Computed values

W (110), bare, tetrakis(ethylmethylamido)hafnium adsorbed on a full inhibitor layer of butanal (bound by butanal → C4H7O* + ½ H2; 4.0 per nm²), less one molecule per cell,, in-plane cell area 1.48 nm² by r²SCAN+rVV10 => d_min(H_molecule–W_surface) 2.49 Å, vertical distance of the precursor's Hf above the undisturbed layer's highest heavy atom 2.1 Å, q_Bader of the adsorbed molecule 0.04 e